Crystal; Case; Functional; Result
CHC(O)CCO(ads) on Ir(100); -; rev-vdW-DF2; "d(C_ads–Ir_surf), shortest 2.04 Å; carbon–hydrogen bond length in the adsorbate 1.10 Å; d_max(C-C) within the adsorbate 1.52 Å; r_max(C–O), adsorbate-internal bonds 1.21 Å"
CH3C(O)CHCCH2 adsorbed on Si-terminated IrSi(011) (axes b < a < c) precovered with 2.5 OH per nm²; simulation cell of 1.57 nm² in the surface plane; rev-vdW-DF2; "d(C_ads–Ir_surf), shortest 2.17 Å; d(C_ads–Si_surf), shortest 1.88 Å; d(O_ads–Si_surf), shortest 1.74 Å; d_max(C-C) within the adsorbate 1.48 Å; carbon–oxygen bond length in the adsorbate 1.33 Å"
CO(ads) on (Al,Ir)-terminated IrAl(110) with I preadsorbed at 4.9 nm⁻²; simulation cell of 1.02 nm² in the surface plane; rev-vdW-DF2; "d(C_ads–Ir_surf), shortest 1.87 Å; carbon–oxygen bond length in the adsorbate 1.16 Å"